{"formula": "tetragonal TiNbC₂", "sg": "No. 123", "xc": "PBEsol", "unit-cell edge length a [Å]": 3.099, "lattice parameter c [Å]": 4.374, "ρ [g/cm³]": 6.513, "nearest-neighbor distance averaged over all atoms [Å]": 2.187, "shortest C–X distance (X in the first shell) [Å]": 2.187, "d_max from C to its first coordination shell [Å]": 2.192}
{"formula": "rhombohedral Li₂NbBiO₆", "sg": "No. 146", "case": "(0001) biaxial strain, ε = -1%", "xc": "PBEsol", "unit-cell edge length a [Å]": 5.292, "lattice parameter c [Å]": 14.35, "ρ [g/cm³]": 5.895, "nearest-neighbor distance averaged over all atoms [Å]": 2.007, "shortest Bi–X distance (X in the first shell) [Å]": 2.062, "d_max from Bi to its first coordination shell [Å]": 2.198}
{"formula": "monoclinic PdNi₃Si₄", "sg": "No. 6", "xc": "PBEsol", "unit-cell edge length a [Å]": 5.248, "cell length b [Å]": 3.351, "lattice parameter c [Å]": 5.699, "ρ [g/cm³]": 6.542, "nearest-neighbor distance averaged over all atoms [Å]": 2.299, "β (conventional cell) [deg]": 90.27}
{"formula": "hexagonal Ta₂NbN₃", "sg": "No. 187", "case": "uniaxially strained by +1.6% along [11̄00]", "xc": "PBE", "unit-cell edge length a [Å]": 2.987, "lattice parameter c [Å]": 8.667, "ρ [g/cm³]": 12.45, "nearest-neighbor distance averaged over all atoms [Å]": 2.234, "shortest N–X distance (X in the first shell) [Å]": 2.231, "d_max from N to its first coordination shell [Å]": 2.258}
{"formula": "tetragonal rutile tin dioxide", "case": "(001) biaxial strain, ε = -0.8%", "measured": "unstrained SnO2 (P42/mnm): density = 6.95 g/cm³ (298 K); unstrained SnO2 (cassiterite, P42/mnm): a = 4.73, c = 3.18 Å", "xc": "r²SCAN", "unit-cell edge length a [Å]": 4.722, "lattice parameter c [Å]": 3.219, "ρ [g/cm³]": 6.974, "nearest-neighbor distance averaged over all atoms [Å]": 2.043, "shortest Sn–X distance (X in the first shell) [Å]": 2.043, "d_max from Sn to its first coordination shell [Å]": 2.066}
{"formula": "TiBiFe2O6", "sg": "R3", "case": "-1.5% uniaxial strain along [0001]", "xc": "PBEsol", "remark": "not the ground state", "unit-cell edge length a [Å]": 5.317, "lattice parameter c [Å]": 13.97, "ρ [g/cm³]": 6.764, "nearest-neighbor distance averaged over all atoms [Å]": 1.981, "shortest Fe–X distance (X in the first shell) [Å]": 1.948, "d_max from Fe to its first coordination shell [Å]": 2.167}
{"formula": "orthorhombic Pt₄PbBi₂Sb", "sg": "No. 25", "case": "(001) biaxial strain, ε = +1.5%", "xc": "PBE", "unit-cell edge length a [Å]": 4.430, "cell length b [Å]": 5.650, "lattice parameter c [Å]": 7.438, "ρ [g/cm³]": 13.62, "nearest-neighbor distance averaged over all atoms [Å]": 2.831, "shortest Pb–X distance (X in the first shell) [Å]": 2.916}
{"formula": "Nb₂AlC MAX phase", "case": "(112̄0) biaxial strain, ε = +1.6%", "measured": "unstrained Nb2AlC (MAX phase, P63/mmc): a = 3.1, c = 13.8 Å; unstrained Nb2AlC (P63/mmc): density = 6.44 g/cm³ (ceramic)", "xc": "PBEsol", "unit-cell edge length a [Å]": 3.119, "lattice parameter c [Å]": 14.06, "ρ [g/cm³]": 6.386, "nearest-neighbor distance averaged over all atoms [Å]": 2.352, "shortest C–X distance (X in the first shell) [Å]": 2.171, "d_max from C to its first coordination shell [Å]": 2.190}